DFT results

formula  space group  case  functional  remark  1D anharmonic fundamental frequency along this mode [cm^-1]  anharmonic wavenumber of the first overtone [cm^-1]  anharmonic fundamental wavenumber with deuterium substituted for hydrogen [cm^-1]  anharmonic isotopic frequency ratio ν_H/ν_D  relative anharmonic shift from the harmonic wavenumber [%]
α-Al₂O₃  -  N-for-O substitution next to a H interstitial, charge +1, C1 symmetry, local vibrational mode: the highest of 2, mainly a stretch of N-H  r2SCAN  -  3139  6112  2319  1.354  -4.9
InGaZnO4  P2/m  interstitial H next to interstitial O, Ga and Zn ordered in rows, charge -1, C1 but nearly Cs symmetry, local vibrational mode: the highest of 4 found about its light atoms, mainly a stretch of O-H  r2SCAN  the defect has a further local mode, which wasn't calculated  3616  7056  2662  1.359  -4.6